Computed values

When ScYGe4 (space group No. 13) is calculated with DFT (r2SCAN), the crystallographic density Dx is 5.672 g/cm3, the ⟨dNN⟩ is 2.671 Å, the a is 5.458 Å, the length of lattice vector b is 5.460 Å, the c-axis lattice parameter is 8.764 Å and the conventional unit cell angle β is 108.0 deg. When Ti2CoNi (space group Amm2) is calculated with DFT (r2SCAN), the crystallographic density Dx is 6.715 g/cm3, the ⟨dNN⟩ is 2.492 Å, the a is 4.066 Å, the length of lattice vector b is 2.831 Å, the c-axis lattice parameter is 18.33 Å and the mean interatomic distance between cobalt and its 11 nearest neighbouring atoms is 2.613 Å. When In2Rb2PoTe (space group No. 2) is calculated with DFT (r2SCAN), the crystallographic density Dx is 4.979 g/cm3, the ⟨dNN⟩ is 3.224 Å, the a is 7.178 Å, the length of lattice vector b is 7.180 Å, the c-axis lattice parameter is 9.979 Å and the mean interatomic distance between polonium and its 2 nearest neighbouring atoms is 3.061 Å. When Fe4NiAl3 (space group Cmmm) is calculated with DFT-PBEsol, the crystallographic density Dx is 6.774 g/cm3, the ⟨dNN⟩ is 2.415 Å, the a is 5.600 Å, the length of lattice vector b is 7.981 Å, the c-axis lattice parameter is 3.982 Å and the mean interatomic distance between iron and its 8 nearest neighbouring atoms is 2.436 Å. We ran hybrid DFT (HSE06) on CdNa2SiSeS3 (space group No. 8) and found that its crystallographic density Dx is 3.432 g/cm3, its ⟨dNN⟩ is 2.413 Å, its a is 6.526 Å, its length of lattice vector b is 10.31 Å, its c-axis lattice parameter is 6.030 Å and its conventional unit cell angle β is 120.3 deg. When CrMoAsP3 (space group No. 8) is calculated with DFT (r2SCAN), the crystallographic density Dx is 6.115 g/cm3, the ⟨dNN⟩ is 2.393 Å, the a is 8.490 Å, the length of lattice vector b is 3.143 Å, the c-axis lattice parameter is 7.359 Å and the conventional unit cell angle β is 119.2 deg. We ran hybrid DFT (HSE06) on MgCa7C16 (space group No. 69) and found that its crystallographic density Dx is 2.053 g/cm3, its ⟨dNN⟩ is 1.652 Å, its a is 10.60 Å, its length of lattice vector b is 12.11 Å, its c-axis lattice parameter is 12.53 Å and its mean interatomic distance between magnesium and its 2 nearest neighbouring atoms is 2.187 Å. We ran DFT (r2SCAN) on Mo2V3NbSi2 (space group No. 25) and found that its crystallographic density Dx is 7.303 g/cm3, its ⟨dNN⟩ is 2.467 Å, its a is 4.791 Å, its length of lattice vector b is 4.894 Å, its c-axis lattice parameter is 4.789 Å and its mean interatomic distance between vanadium and its 14 nearest neighbouring atoms is 2.803 Å. We ran DFT (r2SCAN) on Pt3NiRh (space group No. 8) and found that its crystallographic density Dx is 17.37 g/cm3, its ⟨dNN⟩ is 2.687 Å, its a is 8.617 Å, its length of lattice vector b is 3.841 Å, its c-axis lattice parameter is 6.086 Å and its conventional unit cell angle β is 134.9 deg. We ran DFT (r2SCAN) on ZnAg5CuO8 (space group No. 71) and found that its crystallographic density Dx is 5.904 g/cm3, its ⟨dNN⟩ is 2.002 Å, its a is 6.598 Å, its length of lattice vector b is 6.993 Å, its c-axis lattice parameter is 9.707 Å and its mean interatomic distance between copper and its 4 nearest neighbouring atoms is 1.863 Å. When Hf2PbSrO6 (space group No. 8) is calculated with hybrid DFT (HSE06), the crystallographic density Dx is 8.257 g/cm3, the ⟨dNN⟩ is 2.139 Å, the a is 11.08 Å, the length of lattice vector b is 5.609 Å, the c-axis lattice parameter is 5.521 Å and the conventional unit cell angle β is 118.7 deg. We ran DFT (r2SCAN) on Co4FeVB8 (space group No. 12) and found that its crystallographic density Dx is 6.637 g/cm3, its ⟨dNN⟩ is 1.903 Å, its a is 4.186 Å, its length of lattice vector b is 12.26 Å, its c-axis lattice parameter is 4.184 Å and its conventional unit cell angle β is 90.21 deg. When BiBa2Li8Sb3 (space group No. 6) is calculated with DFT-PBEsol, the crystallographic density Dx is 4.420 g/cm3, the ⟨dNN⟩ is 2.890 Å, the a is 8.229 Å, the length of lattice vector b is 4.753 Å, the c-axis lattice parameter is 9.111 Å and the conventional unit cell angle β is 107.5 deg. We ran DFT (r2SCAN) on Ba2Bi5As (space group Cm) and found that its crystallographic density Dx is 7.842 g/cm3, its ⟨dNN⟩ is 3.030 Å, its a is 11.21 Å, its length of lattice vector b is 8.671 Å, its c-axis lattice parameter is 6.636 Å and its conventional unit cell angle β is 113.7 deg. When PtNiMg4S8 (space group No. 12) is calculated with DFT (r2SCAN), the crystallographic density Dx is 3.721 g/cm3, the ⟨dNN⟩ is 2.372 Å, the a is 12.68 Å, the length of lattice vector b is 7.111 Å, the c-axis lattice parameter is 7.297 Å and the conventional unit cell angle β is 124.5 deg. When MnCo4AgTe8 (space group No. 216) is calculated with DFT (r2SCAN), the crystallographic density Dx is 7.175 g/cm3, the ⟨dNN⟩ is 2.581 Å, the a is 10.95 Å and the mean interatomic distance between tellurium and its 4 nearest neighbouring atoms is 2.600 Å.